rev-vdW-DF2 predicts that HfMoSe2Te2 [P2/m] has a mean bond length between the Mo site and its 6 nearest neighbours of 2.651 Å.
GGA-PBE gives LiAg3Ir2O6 [C2/m] (-1% axial strain in the [010] direction) a distance from Ag to its farthest first-shell neighbor of 2.131 Å and an average lateral strain of 0.287 %.
MACE-MPA-0 (machine-learned potential) predicts that MnFePdNi5 [Amm2] (-3.6% uniaxial strain along [010]) has an E_strain of 7.408 meV atom⁻¹ and a uniaxial stress (tension positive) of -5.167 GPa.
GGA-PBE predicts that Ti5CN4 [R-3m] has a D(E) averaged from about 0.2 eV below to about 0.2 eV above E_F of 0.400 states/eV per atom.
PET-OMat-S (machine-learned potential) gives Au3Sn3Si [Cm] a G_VRH of 12.75 GPa, a Hill Young's modulus E_H of 35.86 GPa, a Voigt-Reuss-Hill Poisson ratio ν_VRH of 0.406, an aggregate compressional wave velocity V_P of 2.861 km s⁻¹, a transverse sound velocity v_t of the polycrystalline aggregate of 1.137 km s⁻¹ and a Θ_D (elastic) of 134.0 K.
MACE-MPA-0+D3(BJ) (machine-learned potential) predicts that buetschliite (K2CaC2O6) (+4.5% axial strain in the [1-100] direction) has an E_strain of 8.749 meV atom⁻¹ and a uniaxial stress (tension positive) of 4.460 GPa.
GGA-PBE gives Ho2CoIn8 [P4/mmm] a lattice parameter a of 4.596 Å and a lattice parameter c of 12.17 Å.
HSE03 predicts that a 2D sheet of W2ZrS3Se3 (remark: doubtful) has an electron affinity (EA) of 5.30 eV.
SCAN predicts that SrFePbBi [I4/mmm] (remark: not the ground state) has a D(E) averaged from about 0.2 eV below to about 0.2 eV above E_F of 0.839 states/eV per atom, a spin polarisation near the Fermi level of -32.88 % and a largest atomic spin magnetic moment of 3.063 μ_B.
LAK predicts that SbAlPAs [Pmm2] has a theoretical E_gap of 0.00 eV.
PET-MAD-S 1.6 (machine-learned potential) predicts that GeSi3O8 [Fmm2] (at 3 GPa) has a volume of 17.9 Å³/atom.
GGA-PBEsol gives MgZn3S4 [Cm] a mean bond length between the S site and its 4 nearest neighbours of 2.354 Å.
WC gives Al2AsSb [P3m1] a bulk modulus of 60 GPa.
r²SCAN+rVV10 gives ZrN [P63/mmc] (remark: doubtful: it includes the strain energy of another functional's geometry) a formation energy per atom of -2.03 eV/atom. Experimentally, ZrN (NaCl type, Fm-3m) has a formation enthalpy of -364.9 kJ/mol (298 K).
PBE0 predicts that NaLiBi2O6 [R3] has a theoretical E_g (direct) of 2.337 eV.
GLLB-SC gives hexagonal GeSb4Te7 [P-3m1] ((0001) plane strained biaxially by -2%) a theoretical E_gap of 0.50 eV. Experiment gives GeSb4Te7 (amorphous) an optical gap of 0.5 eV (film, optical transmission).